Simulation summary

Pca2₁ HfO2 with 6.25% Mg on cation sites, compensated by vacancies on 3.12% of O sites, 0 GPa, one Hf30Mg2O62 quasirandom supercell, spatially uniform +P to −P switching, cross-plane oxygen motion through Pbcm / r²SCAN+rVV10 / V‡ per cation site: 32.49 Å³ / calculated band gap (at the transition state): 3.95 eV
tetragonal (P42/nmc) ZrO2 with Co on 3.12% of the cation sites and compensating vacancies on 1.56% of the O sites, stress-free, one quasi-random Zr31CoO63 cell / r²SCAN+rVV10 / volume per cation: 33.46 Å³ / spin-only net moment per cell, calculation started from ferromagnetic alignment: 3 Bohr magnetons
cubic zinc-blende GaN with 8.33% of the cations substituted by Zn and 4.17% by Nb, cell and ions relaxed to zero stress, single Ga42Zn4Nb2N48 SQS cell / r²SCAN+rVV10 / volume per cation: 23.00 Å³
tetragonal (P42/nmc) HfO2 with Dy on 18.8% of the cation sites and compensating vacancies on 4.69% of the O sites, stress-free, one quasi-random Hf26Dy6O61 cell / r²SCAN+rVV10 (remark: the tetragonal cell is distorted, and is tetragonal only on average; nearer to cubic than to tetragonal) / volume per cation: 33.65 Å³